First-principles data

| Formula | Symmetry | Case | Functional | Remark | Result | lab value |
|---|---|---|---|---|---|---|
| potassium rubidium tin oxide (KRbSn2O3) | R-3m | neutral V(Sn) defect, periodic cell with 28 atoms | GGA-PBE | doubtful: the moment doesn't fit the electron count, so bands are partly filled on this k-mesh | calculated maximum gap around the Fermi energy 1.876 eV; calculated energy gap between occupied and unoccupied states 0.000 eV | - |
| Li3Cl2Br | P3m1 | Se(Br) defect (site 2 of 2), sublattice concentration 1/8 | DFT-LDA | - | M_tot per cell 1 μB; largest atomic spin magnetic moment 0.459 μB | - |
| C14 HfAl2 | P63/mmc | neutral Hf-on-Al antisite (site 1 of 2), 36-atom cell | GGA-PBEsol | - | D(E) averaged from about 0.4 eV below to about 0.4 eV above EF 0.485 states/eV per atom | - |
| hexagonal MoP(11-20) surface | - | 11.2 Å thin film | GGA-PBE | doubtful: it includes the strain energy of another functional's geometry | surface energy 2.4 J m-2 | - |
| Ga3AlN4 | P3m1 | (11-20) surface, 6.4 Å film | HSE06@PBE | - | ionization potential 6.8 eV | - |
| Sn3S3TeSe2 | - | atomically thin sheet | SevenNet-l3i5 (machine-learned potential) | - | formation enthalpy -0.3 eV atom⁻¹ | - |
| L12 CuAu3(111) surface | - | 6.9 Å thin film | r2SCAN meta-GGA | - | work function φ 5.2 eV | - |
| alpha-Sr(001) surface | - | 9.0 Å thin film | RPBE | doubtful: the k-mesh, or the interpolation on it, may be too coarse | work function φ 2.4 eV | Sr (Fm-3m): work function 2.74 eV (mean of literature values, surface cleanliness less certain) |
| In4SbAsP2 | P-42m | - | GFN1-xTB (tight binding) | - | volume 29 Å³ per atom | - |
| Ga2NP | P3m1 | S(N) defect, sublattice concentration 1/9 | PET-OMat-S (machine-learned potential) | - | energy of substitution -1.2 eV | - |
| Ca2NH(10-10) surface | P-3m1 | 15.0 Å thin film | HSE06@PBE | - | electron affinity χ 1.3 eV | - |
| SiGe | Cm | P substituting for Ge (next to 3 Ge and 1 Si), 1 in 18 | GGA-PBE | - | unit-cell parameter a 13.13 Å; lattice parameter b 3.954 Å; c lattice constant 5.608 Å; average distance from the dopant site to its 4 nearest neighbors 2.424 Å; relative change in volume per atom -0.796 % | - |
| MgZnI4 | P2/m | sheet, 1 layer | HSE06@PBE | - | calculated lowest direct band-gap energy E_dir 3.285 eV | - |
| indium gallium arsenide (InGa2As3) | Imm2 | (100) surface, 8.1 Å thin film | HSEsol | - | calculated bandgap energy 1.6 eV | - |
| orthorhombic PdSn(010) surface | - | 4.0 Å thin film | PET-MAD-S 1.6 (machine-learned potential) | - | surface energy 0.9 J m-2 | - |
| rock-salt SnSe(110) surface | Fm-3m | 4.2 Å thin film | CHGNet 0.3.0 (machine-learned potential) | - | surface energy 0.1 J m-2 | - |